In-Ga-Zn oxide (amorphous, 3:2:1 metal atomic ratio), O atom (bonded to 2 In and 1 Ga; 2.84 Å from the defect) at an O vacancy holding two H (charge 0; as two H on metals; the missing O was bonded to 2 In and 1 Ga; nearest metals Ga at 2.0 Å, In at 2.0 Å, In at 2.2 Å, Ga at 3.2 Å and Ga at 3.4 Å) / LAK on r²SCAN geometries (remark: such values missed their lab check; a learned potential made the glass) / C_Q(¹⁷O): 4.38 MHz
alpha-quartz SiO2 (P3221), F on O's site next to Hf on Si's site, net spin 0 μB at charge +1 and 1 μB at charge 0, in a metastable form at charge 0 / HISS (remark: it has rearranged away from the named sites; one charge is never the lowest (negative U); such values missed their lab check) / vertical emission energy for radiative capture of an electron by the defect in charge state +1: 0.21 eV / optical ionization energy (vertical) for electron detrapping from charge 0: 4.04 eV / vertical emission energy for recombination of a valence band hole with the defect in charge state 0: 4.94 eV / vertical optical ionization energy, hole to the valence band, initial charge state +1: 8.77 eV
SiCl4* on Co/Si-terminated CoSi(100) bearing 0.6 pre-adsorbed 1,4-diisopropyl-1,4-diazabutadiene (iPr-dad) molecules per nm², 1.56 nm² cell, iPr-dad: 1,4-diisopropyl-1,4-diazabutadiene / rev-vdW-DF2 / adsorbate net charge from Bader charge analysis: -0.06 e / ΔΦ (after minus before adsorption): -0.10 eV / harmonic ν_max of the adsorbate: 592 1/cm
non-crystalline Al2SiO5, reaction Al-O + H2 → Al-H + H-O of one molecule with one Al-O bond, at the transition state for one representative 1.74 Å Al–O bond, attacked Al coordinated by 4 O, leaving O by 3 Al at 100° and 129° to that bond / r²SCAN+rVV10 (remark: a learned potential made the glass; other bonds change too; the attacked bond doesn't fully break; a higher saddle may lie on the way) / Bader charge on the attacked Al atom: 2.49 e / Bader effective charge of the departing O atom: -1.56 e / Bader charge on the attacking H atom of the molecule: -0.69 e / Bader charge on the transferred H atom: 0.57 e
amorphous In-Ga-Zn oxide (In:Ga:Zn = 1:4:1), O atom (bonded to 1 In and 2 Ga; 2.70 Å from the defect) at an O vacancy holding one H (charge +1; as H on metal; the missing O was bonded to 3 Ga and 1 Zn; nearest metals Ga at 1.8 Å, Ga at 2.0 Å, Ga at 2.4 Å, Zn at 2.6 Å and Ga at 3.6 Å) / HSE06 on r²SCAN geometries (remark: such values missed their lab check; a learned potential made the glass) / C_Q(¹⁷O): 5.95 MHz
HfO2/Si(001), Si atom (bonded to 4 Si at 2.34 to 2.62 Å; 0.6 Å from the defect's centre; 4.2 Å into the Si from the interface) at a Si vacancy (charge 0; 4.6 Å into the Si from the interface) in a stack / r²SCAN ΔSCF on HSE06 geometries (remark: atoms' shifts narrowly missed their lab check; one small model of the interface; atoms move off their sites; the defect has rebonded away from its first site; the frozen core made Si's shifts 12% too large in test molecules) / Si 2p core-level shift (CLS) referenced to the same atom in the defect-free cell: 0.51 eV
hexagonal La2O3 (P-3m1), Ge on La's site next to Ge on La's site, charge +1, spin 1/2, about C1 symmetry, nucleus: O with 1 Ge at 1.80 Å and 3 La at 2.52 to 2.72 Å, 1.8 Å from the atom with the most spin, mean of 2 alike / HSE (remark: this charge is never the stable one) / principal component of A(¹⁷O) with the smallest absolute value: -23.8 MHz / ¹⁷O principal hyperfine coupling constant (middle by magnitude): -24.0 MHz / principal component of A(¹⁷O) with the largest absolute value: -73.9 MHz / core spin-polarisation contribution to A_iso(¹⁷O): 13.1 MHz
(0001) surface of β-Si3N4 covered by 6.0 NH2 and 6.0 NH per nm², reaction N-H* + Sb(OEt)3 → N-Sb(OEt)2* + EtOH (first ligand exchange), surface supercell of 1.50 nm² / transition-state theory on rev-vdW-DF2//r²SCAN+rVV10 (remark: r2SCAN+rVV10 missed its lab check on barriers) / lg(k/s⁻¹), adsorbed state → TS, at 100 °C: 2.6 / lg(k/s⁻¹), adsorbed state → TS, at 200 °C: 4.7 / lg(k/s⁻¹), adsorbed state → TS, at 300 °C: 6.1 / lg(k/s⁻¹), adsorbed state → TS, at 400 °C: 7.0
clean In0.5Ga0.5As(110) surface, surface As atom (bonded to Ga and As, and to Cl of the adsorbate; 0.1 Å above the adsorbate-free surface's top heavy atom) beside reacted ClF3 (split into Cl (on As and In), F (on Ga), F (on In) and F (on Ga and In)), 0.69 nm⁻² coverage / r²SCAN ΔSCF on r²SCAN+rVV10 geometries (remark: its lab check passed, but had no case like this; the alloy is an ordered stand-in; other products may be lower) / ΔBE_initial(As 3d5/2) vs. substrate peak: 1.24 eV
amorphous GaZnO_x (Ga/Zn = 2/1), Ga atom (bonded to 4 O; 2.51 Å from the defect) at an O vacancy holding two H (charge +2; as one H on metal and a hydroxyl; the missing O was bonded to 2 Ga and 1 Zn; nearest metals Ga at 1.7 Å, Zn at 2.0 Å, Ga at 2.5 Å, Zn at 2.9 Å and Ga at 3.1 Å) / HSE06 on r²SCAN geometries (remark: such values missed their lab check; a learned potential made the glass; includes a lasting rearrangement of the glass) / ⁷¹Ga quadrupolar coupling constant C_Q: 24.6 MHz
Pd diffusion along the coincidence-site-lattice interface between Rh(111) and Al-terminated α-Al2O3(0001), periodic interface cell with 3:1 surface cells, 30° between the lattices, Al2O3 strain -2.2% × -2.2% / RPBE (remark: the same calculation in r2SCAN missed its lab check; an idealized interface; the cell's two interfaces act on each other across the thin layer) / energy difference between substitutional Pd and the most stable state of Pd there: 0.00 eV / energy of the Pd_Rh–v_Rh pair above the most favourable Pd configuration there: 0.78 eV
a-In-Ga-Zn-O (In:Ga:Zn = 3:1:2) containing an H_i defect, 168-atom supercell, sample 2 / r²SCAN + transition-state theory (remark: a learned potential made the glass; the activation energy is too high, to judge by measurements) / diffusion activation energy of the defect (charge state +1, 100–400 °C): 1.47 eV / log10 of the frequency factor D_0 for diffusion in cm²/s, charge +1, 100–400 °C: -1.6
bare Ir(111), ordered monolayer of the thiol C11H24S (R-SH → RS* + ½ H2, R = undecyl), 3.93 molecules per nm², 1 per cell / rev-vdW-DF2 / n(gauche) for the tail bonds: 0 per cell / mean number of adsorbate–substrate bonds: 2 per molecule / mean bond length between adsorbate S and surface Ir: 2.34 Å
the intermediate in the aqueous cleavage of the Zn-S bond of Zn(OH)(H2O)2-SH (a cluster model of ZnS) by HCl, 3 further explicit waters, etchant at 1 mol/L, its parts already together, a path on which the metal first binds the new group; at this point: with the bond whole and a new group other than water on the metal / B3LYP-D4/C-PCM / internuclear distance of the scissile Zn–S bond to the leaving group: 2.306 Å / new Zn–Cl bond length: 2.278 Å / entering group–reaction centre–leaving group bond angle: 124 °
Y2O3(111) (bixbyite, hydroxylated, bridging OH: 3.1 nm⁻²), Si atom (in SiH3; bonded to 3 H, and to O of the surface) of the adsorbed product of the step O-H* + SiH3(NiPr2) → O-SiH3* + HNiPr2, 0.52 nm⁻² coverage / r²SCAN ΔSCF on r²SCAN+rVV10 geometries (remark: its lab check passed, but had no case like this; the product may have lower forms) / Si 2p3/2 BE (vs. E_vac of the adsorbate-free surface, one-point calibration to experiment): 105.59 eV
single-layer NbOI2 with the NbOI2 structure, uniaxially strained by +4% along the halide-bridged axis, chain direction fixed, relaxation started from a polar structure / r²SCAN (remark: not checked against measurements) / E_v vs. top-surface vacuum level: -5.475 eV / conduction band minimum relative to the top vacuum level: -4.435 eV